First-principles data

sapphire (Al2O3), Y at the Al position, charge +1, spin 1/2, about C1 symmetry, nucleus: Al with 6 O at 1.84 to 1.96 Å, 1.94 Å from the atom with the most spin
functional: PBEsol on HSE06 geometries
remark: the isotropic part lacks core polarization
²⁷Al isotropic hyperfine coupling constant: -10.4 MHz
axial hyperfine coupling constant b of ²⁷Al with A∥ = a + 2b: 1.14 MHz

AlN, antisite N on the Al sublattice, charge +3, spin 1/2, about Cs symmetry, nucleus: Al with 4 N at 1.88 to 1.91 Å, 4.77 Å from the atom with the most spin, mean of 2 alike
functional: DFT-HSE06
remark: the isotropic part lacks core polarization
²⁷Al isotropic hyperfine coupling constant: 1.08 MHz
axial hyperfine coupling constant b of ²⁷Al with A∥ = a + 2b: 0.21 MHz